According to r²SCAN, a single H atom trapped in an O vacancy in amorphous InGaZnO$_4$, cooled at 270 K/ps (-1 charge state, H–Zn and H–In bond lengths 1.72 and 1.91 Å, shortest H···O distance 2.80 Å) (remark: a learned potential made the glass; this method's wavenumbers just missed their lab check) has a frequency of the highest harmonic H mode of 1340 cm⁻¹ and a Bader charge of H of -0.45 e. According to transition-state theory with Eckart tunneling on r2SCAN-D4//ωB97X-D3(BJ), the reaction of MoCl$_4$ with HI to form MoCl$_3$I and HCl in the gas phase (remark: the same calculation in ωB97M-V missed its lab check on rates) has a log10(k$_∞$/cm³ molecule⁻¹ s⁻¹) at 100 °C of -20.9, a log10(k$_∞$/cm³ molecule⁻¹ s⁻¹) at 200 °C of -19.1, a log10(k$_∞$/cm³ molecule⁻¹ s⁻¹) at 300 °C of -17.9 and a log10(k$_∞$/cm³ molecule⁻¹ s⁻¹) at 400 °C of -17.0. According to rev-vdW-DF2//r2SCAN+rVV10, the reaction Ti(NMe2)4 → Ti(NMe2)3* + NMe2* (dissociative adsorption) on molybdenum (110) surface with half a monolayer of oxygen adsorbed in three-fold hollows in a (2×1) pattern (1.12 nm² simulation cell) (remark: r2SCAN+rVV10 missed its lab check on barriers; a lower path may exist) has an E$_a$ from the adsorbed state of 0.03 eV, a ΔE$_{TS}$ with reactants at infinite separation as reference of -1.68 eV, a reverse reaction barrier of 0.43 eV and an overall barrier height, largest energy difference between any state and a later, higher one of 0.03 eV. According to HSE06 on r2SCAN+rVV10 geometries, halite-type ZnO with magnesium replacing 4.17% of the host cations (fully relaxed, single Zn$_{46}$Mg$_2$O$_{48}$ SQS) (remark: this method missed its lab check) has a calculated energy band gap (counting any defect levels) of 2.93 eV. According to LAK ΔSCF on r2SCAN geometries, an O atom (neighbours In at 2.07 Å (which has 5 O), In at 2.08 Å (6 O), In at 2.10 Å (5 O); 2.94 Å from the defect) at an O vacancy (charge +2; the missing O was bonded to 3 In; nearest metals In at 2.4 Å, In at 2.6 Å, In at 2.8 Å, In at 3.8 Å and In at 3.9 Å) in amorphous In2O3 (remark: not checked against measurements; a learned potential made the glass; without the cell's charged background, about 0.2 eV higher per unit of positive charge) has an O 1s XPS binding energy shift vs. the mean over O atoms in the defect-free film of 0.05 eV. According to r²SCAN, Si$_3$N$_4$ [P6$_3$/m] (β-Si$_3$N$_4$ prototype, stretched along [0001] with all other strains free to relax) has a transverse strain ε$_⊥$ orthogonal to [2$\bar{1}$$\bar{1}$0] and the load under an applied tensile strain of 26.9% of -7.4 %. At the r2SCAN+rVV10 level, the reaction Si(nPr)(OMe)3 → Si(nPr)(OMe)2* + OMe* (with further changes of bonds; Si(nPr)(OMe)3 = trimethoxy(propyl)silane) on amorphous HfO2 with 6.7 OH per nm² (1.19 nm² cell) (remark: this method missed its lab check on barriers; a lower path may exist; one patch of a glass that a learned potential made) shows an activation barrier relative to the adsorbed state of 0.85 eV and a ΔE‡ relative to the separated reactants of -0.69 eV. At the LAK + Boltzmann transport level, fcc Ir(100) roughened by a two-layer-high mound of about one monolayer of its own atoms (cell cross-section parallel to the surface: 118 Å²) (remark: the same calculation in r2SCAN missed its lab check) shows a 1 − p, with p the Fuchs specularity parameter (0 for specular reflection) of 0.919 and a (ρ$_{film}$ − ρ$_0$)·t/2 for a thick film with two identical surfaces of 6.90 μΩ cm nm. According to HSE, SrTl [Pm-3m] (r2SCAN structure) has a ρ₀λ product (constant mean free path approximation) of 13.4 ×10⁻¹⁶ Ω m². According to ωB97X-D3(BJ), gaseous Mo(OH)2 (name: dihydroxomolybdenum) has a net Hirshfeld charge on the Mo atom of 0.50 e, a Hirshfeld partial charge of each hydroxide ligand of -0.25 e, a Hirshfeld spin on Mo of 3.78 and a Hirshfeld spin density on each hydroxide ligand of 0.11. At the harmonic transition-state theory on rev-vdW-DF2 level, the reaction CH3NH2* → CH2NH2* + H* on Ni/Si-terminated NiSi(010) (axes b < a < c) (remark: this method missed its lab check on barriers) shows a log10 k$_{fwd}$ (s⁻¹) at 200 °C of -0.8, a log10 k$_{fwd}$ (s⁻¹) at 300 °C of 1.5, a log10 k$_{fwd}$ (s⁻¹) at 400 °C of 3.1, a log₁₀(k_−1/s⁻¹), reverse step, per site with θ = 1 for each reacting adsorbate, T = 300 °C of -1.8 and a log10 of the reaction probability per gas-surface collision at 300 °C of -3.5. According to DD-r2SCAN + one-dimensional multiphonon theory with HSE06 coupling, substitutional tellurium in Si (spin magnetic moments of 1 and 0 μB in charge states +1 and 0, respectively) (remark: from an extrapolated curve; other routes probably dominate; such values missed their lab check badly, and real capture can be far faster) has a σ$_n$ (direct multiphonon, 300 K, q = +1) of 4.9e-16 cm². According to r2SCAN+rVV10, the reaction C2H4(g) → C2H4* (addition to dangling bonds; one C atom bonds to each site) at two neighbouring top atoms (bare C and bare C) on otherwise H-covered 4H-SiC(000$\bar{1}$) (0.98 nm² simulation cell) (remark: not checked against measurements; a structure isn't fully relaxed; its electronic state is in doubt) has an adsorption energy prior to reaction, negative for binding of -0.22 eV. At the r2SCAN with a full core hole level, an O atom (of a hydroxyl; neighbours Ga at 1.99 Å (which has 5 O), Zn at 2.01 Å (4 O), Zn at 2.18 Å (5 O); H at 0.979 Å; 0.98 Å from the defect) at interstitial H (charge +1; as a hydroxyl; nearest metals Zn at 2.4 Å, Ga at 2.5 Å, Zn at 2.7 Å, Zn at 2.7 Å and Zn at 2.7 Å) in amorphous In-Ga-Zn oxide (In:Ga:Zn = 1:1:4) (1 eV broadening, energy scale calibrated to ZnO's measured peak) (remark: not checked against measurements; a learned potential made the glass; includes a lasting rearrangement of the glass) shows an O K-edge XANES peak height (absolute cross section, peak 1 of 2) of 1.11 Mb and a σ$_{abs}$ at O K-edge peak 2 of 2 of 1.27 Mb. At the r2SCAN with spin–orbit coupling level, Nb$_2$B$_3$ [Cmcm] (remark: not checked against measurements) shows a λ of 0.406, a transport electron-phonon coupling constant λ$_{tr}$ along a of 0.421, an electron–phonon transport coupling parameter λ$_{tr}$ for current along b of 0.411, a λ$_{tr}$,c of 0.396 and an ω$_{log}$ of 35.5 meV. According to a collision-limit estimate on ωB97M-V//PBE0-D3(BJ), the gas-phase reaction [Mg(NMe2)2]2 → 2 Mg(NMe2)2 (remark: not checked against measurements) has a maximum possible log10 k∞ at 200 °C, k∞ in s⁻¹ of -8.5, a maximum possible log10 k∞ at 300 °C, k∞ in s⁻¹ of -3.7 and a maximum possible log10 k∞ at 400 °C, k∞ in s⁻¹ of -0.3.